DFT results

r²SCAN run on tetragonal MgPtAu₆ (I4/mmm) finished: E_f = -0.24 eV per atom
r2SCAN+rVV10 run on hexagonal SrBi₂O(BO₃)₂ (P6₃/m) finished: E_f = -2.30 eV per atom
r²SCAN run on hexagonal Ca₇Au₃ (P6₃mc) finished: E_f = -0.59 eV per atom
r²SCAN run on trigonal GdTiSbO₆ (P312) finished: E_f = -2.81 eV per atom
r²SCAN run on tetragonal Ca₂Rh₄ZnGe₃ (P4̄m2) finished: E_f = -0.77 eV per atom
r²SCAN run on cubic Ra₂LuSbO₆ (Fm3̄m) finished: E_f = -2.87 eV per atom
r²SCAN run on Ni14IrGa (Amm2) finished: E_f = -0.03 eV per atom
r²SCAN run on Pt2B (P63/mmc) finished: E_f = -0.19 eV per atom
r2SCAN+rVV10 run on Ca4Sb2O (P21/m) finished: E_f = -1.76 eV per atom
r²SCAN run on Ti3Fe2Be (P4/mmm) finished: E_f = -0.21 eV per atom
r²SCAN run on VIrCuGa (F-43m) finished: E_f = -0.33 eV per atom
r2SCAN+rVV10 run on monoclinic Ba₂SnTe₅ (Cm) finished: E_f = -1.06 eV per atom
r²SCAN run on trigonal Mg₂ZrPd₃ (P3̄m1) finished: E_f = -0.70 eV per atom
r²SCAN run on tetragonal Ca₂CoIr₃Ga₄ (P4̄m2) finished: E_f = -0.54 eV per atom
r2SCAN+rVV10 run on orthorhombic ZrSeS (Pmn2₁) finished: E_f = -1.68 eV per atom
r²SCAN run on rhombohedral SrMgAg₂ (R3̄m) finished: E_f = -0.23 eV per atom